First-principles data

According to HSE06, Sr4Pt2Au in R-3m has a calculated band gap of 0.00 eV.